Calculated properties

* 4H-silicon carbide (P6<sub>3</sub>mc), As<sub>i</sub> defect, 4H, neutral charge state, 1 unpaired e⁻: DFT (PBEsol) (remark: from a small supercell, whose images affect the defect strongly; rough, as a distortion around the defect is nearly unstable) As–Si bond-stretching force constant (2 nearest Si neighbours) 15.0 eV/Å², k<sub>stretch</sub>(As–Si) for the 3rd nearest Si 14.6 eV/Å², As–Si stretching force constant for the 4th nearest Si atom 13.8 eV/Å²
* OH adsorbed on bare Cu(110), coverage 0.93 per nm², intact: RPBE (remark: the same calculation in r2SCAN+rVV10 missed its lab check) E<sub>slab</sub>+ads − E<sub>slab</sub> − E<sub>ads</sub>,free -2.99 eV
* interstitial F in a stack of amorphous HfO2 and amorphous SiO2 between TiN(001) electrodes with 1.7 more O per nm², 2.0 Å from the electrode's outer plane at interface 2 (with the amorphous SiO2), 8.6×10¹³ per cm²: LAK (remark: one site in one model; only its sign was checked against measurements) change in electron barrier height, ΔΦ<sub>B</sub>,n (positive = higher EWF) 0.12 eV
* amorphous In-Ga-Zn-O (In:Ga:Zn = 1:1:4), Zn atom (bonded to 4 O; 3.05 Å from the defect) at an O vacancy with one H 3.8 Å away (charge -1; as H on metal; the missing O was bonded to 1 In, 1 Ga and 2 Zn; the metals nearest to the vacant site are Zn at 1.6 Å, In at 1.6 Å, Zn at 2.1 Å, Zn at 2.4 Å and Ga at 2.9 Å): HSE06 on r2SCAN geometries (remark: such values missed their lab check; a learned potential made the glass; it may ionize in a larger cell; metals trap two of the electrons, and in HSE06 such forms are almost never as stable as charge +1) QCC C_Q for Zn-67 14.4 MHz
* the transition state of the gas-phase abstraction SiH(CH3)3 + CH3 → SiH(CH2)(CH3)2 + CH4, doublet path: ωB97X-D3(BJ) abs(ν<sub>imag</sub>) 1802 cm^-1, overall charge on the first reactant's atoms by Hirshfeld (stockholder) partitioning 0.01 e, net unpaired spin population on the atoms from the first reactant 0.49
* vapor-phase protonolysis of Al(CH<sub>3</sub>CH(CH<sub>3</sub>)O)(CH<sub>3</sub>)Cl with HCl, yielding Al(CH<sub>3</sub>CH(CH<sub>3</sub>)O)Cl<sub>2</sub> + CH<sub>4</sub>: transition-state theory with Eckart tunneling on r2SCAN-D4//ωB97X-D3(BJ) (remark: the same calculation in ωB97M-V missed its lab check on rates) log₁₀[k<sub>∞</sub>(100 °C)/(cm³ molec⁻¹ s⁻¹)] -13.7, log₁₀[k<sub>∞</sub>(200 °C)/(cm³ molec⁻¹ s⁻¹)] -13.6, log₁₀[k<sub>∞</sub>(300 °C)/(cm³ molec⁻¹ s⁻¹)] -13.5, log₁₀[k<sub>∞</sub>(400 °C)/(cm³ molec⁻¹ s⁻¹)] -13.5
* tetragonal rutile tin dioxide, Al<sub>Sn</sub>-Al<sub>Sn</sub> complex, charge -1, spin 1/2, about Cs symmetry, nucleus: Sn with 6 O at 2.05 to 2.11 Å, 3.55 Å from the atom with the most spin: hybrid DFT (HSE06) site spin magnetisation (Voronoi-cell integration) 0.000 electrons
* tetragonal tantalum (P4<sub>2</sub>/mnm), Zn<sub>i</sub> defect: RPBE on r2SCAN geometries (remark: not checked against measurements) Zn defect formation energy (reference: elemental bulk Zn) 2.85 eV
* NbSi2 (P6222), dissolved V, rich limits set by the pure elements or spontaneous vacancies, ignoring other compounds: RPBE on r2SCAN geometries (remark: not checked against measurements) equilibrium interstitial diffusion activation energy Q in the Nb-rich limit, measured from its lowest-energy site 3.84 eV, equilibrium interstitial diffusion activation energy Q in the Si-rich limit, measured from its lowest-energy site 5.42 eV
* a shorted capacitor of polar (Pca21) Hf0.5Zr0.5O2 (001) between Mo(110) electrodes, 8 cation planes thick, ordered alloy, bcc Mo strained to fit the film, abrupt single-domain model, polarization counted from cubic fluorite, with Sr in place of all the outermost cations and 1 O removed for each outermost cation at its top interface: TASK on r2SCAN+rVV10 geometries (remark: not checked against measurements) difference in electron barrier height averaged over both contacts (upward minus downward polarisation) 0.38 eV
* EtCp adsorbed on Al-terminated Ni2Al3(10-11): r2SCAN+rVV10//rev-vdW-DF2 (remark: the same calculation in rev-vdW-DF2 missed its lab check) formation energy ΔE<sub>f</sub> with respect to gaseous CH<sub>4</sub> and H<sub>2</sub> 6.17 eV
* monoclinic zirconium dioxide, Al<sub>Zr</sub>-C<sub>O</sub> complex, charge +2, spin 1/2, on the O site with 3 Zr at a mean 2.09 Å, about C1 symmetry, nucleus: Al with 4 O at 1.81 to 1.94 Å and 1 C at 1.94 Å, part of the defect, 1.94 Å from the atom with the most spin: PBEsol on HSE06 geometries ²⁷Al C<sub>Q</sub> -7.99 MHz, site spin magnetisation (Voronoi-cell integration) 0.033 electrons
* amorphous indium zinc oxide with an atomic In:Zn ratio of 5:1, O atom (neighbours Zn at 2.01 Å (which has 4 O), In at 2.04 Å (6 O), Zn at 2.07 Å (4 O), In at 2.11 Å (6 O)), defect-free, melt-quenched sample 6, broadened by 1 eV, energy scale aligned to the experimental peak of ZnO: r2SCAN with half a core hole (remark: not checked against measurements; a learned potential made the glass) O K-edge absorption intensity at the top of peak 1 of 2 (as a cross section) 0.88 Mb, O K-edge XAS peak cross-section (peak 2 of 2) 1.07 Mb
* second transition state in the aqueous oxidation of the Ge-Ge bond of GeH(GeH3)(OH)-GeH3 (a cluster model of germanium) by H2O2 with HF, 3 further explicit waters, etchant at 1 mol/L, its parts already together, multistep oxidation; at this point: Ge-O forms, Ge-Ge breaks, O-O breaks and H transfer: ωB97M-V/SMD//B3LYP-D4 Wiberg bond order between the central Ge and the leaving Ge 0.74, IAO atomic charge at the Ge centre 0.66 e, IAO charge q(Ge) of the leaving atom 0.28 e
* amorphous In-Ga-Zn oxide (In:Ga:Zn = 5:1:6), In atom (bonded to 5 O at 2.10 to 2.22 Å), defect-free, quenched sample 7: LAK on r2SCAN geometries (remark: such values missed their lab check, which had only other elements; a learned potential made the glass) QCC C_Q for In-115 157 MHz
* the gas-phase protolysis Nb(OH)2Cl3 + H2O → Nb(OH)3Cl2 + HCl: transition-state theory with Eckart tunneling on CCSD(T)//ωB97X-D3(BJ) (remark: the same calculation in ωB97M-V missed its lab check on rates; its basis overbinds saddles with such heavy atoms, so the barrier is probably too low) log₁₀[k<sub>∞</sub>(100 °C)/(cm³ molec⁻¹ s⁻¹)] -15.0, log₁₀[k<sub>∞</sub>(200 °C)/(cm³ molec⁻¹ s⁻¹)] -14.6, log₁₀[k<sub>∞</sub>(300 °C)/(cm³ molec⁻¹ s⁻¹)] -14.3, log₁₀[k<sub>∞</sub>(400 °C)/(cm³ molec⁻¹ s⁻¹)] -14.0